DFT results

crystal & symmetry & case & method & remark & result \\
\hline
Ga3AlBAs5(100) & #44 & 7.7 Å thin film & PBEsol+D3(BJ) & - & calculated band gap 0.35 eV \\
Pt4Pd5Zn & #47 & - & PET-MAD-S 1.6 (machine-learned potential) & - & bulk modulus 186 GPa \\
Y3PtZn3Si2 & #189 & - & r2SCAN meta-GGA & - & lattice constant a 6.875 Å; lattice constant c 4.225 Å; density 6.857 g/cm³; mean distance to the nearest neighbour 2.733 Å; shortest distance between two atoms 2.672 Å \\
CaGeO3(11-20) & #148 & 7.7 Å thin film & vdW-DF3-opt2 & doubtful: it includes the strain energy of another functional's geometry & surface energy 0.99 J/m² \\
TiMoS2Te2 & #187 & - & rev-vdW-DF2 & - & density of states within about 0.4 eV of the Fermi level 0.632 states/eV per atom; spin polarisation near the Fermi level 8.74 %; largest spin moment on one atom 0.177 μB \\
Y3Co2Sn3 & #12 & - & DFT (PBEsol) & - & density of states within about 0.2 eV of the Fermi level 0.654 states/eV per atom; shear modulus (Hill average) 36.79 GPa; Young's modulus (Hill average) 95.99 GPa; Poisson's ratio (Hill average) 0.304; longitudinal speed of sound in a polycrystal 4.283 km/s; transverse speed of sound in a polycrystal 2.271 km/s \\
WAlO4 & C2/m & V substituting for Al, 1 in 8 & DFT-LDA & - & net spin moment of the cell 2 μB; largest spin moment on one atom 1.615 μB \\
fluorite PaO2(311) & - & 8.1 Å thin film & optB86b-vdW & - & density of states within about 0.2 eV of the Fermi level 1.525 states/eV per atom \\
Mg4Pt2PdAg(11-20) & #166 & 6.7 Å thin film & r2SCAN meta-GGA & - & work function 4.14 eV \\
K2PtI6 & #128 & iodine-site tellurium (Te_{I}) (5-fold site), sublattice concentration 1/24 & HSE06 hybrid DFT & - & net spin moment of the cell 1 μB; largest spin moment on one atom 0.461 μB \\
LaCuCoP2 & #119 & - & DFT (PBEsol) & - & calculated band gap 0.00 eV \\
Zn3S2Te(100) & #44 & 9.9 Å thin film & SevenNet-0 (machine-learned potential) & - & surface energy 0.26 J/m² \\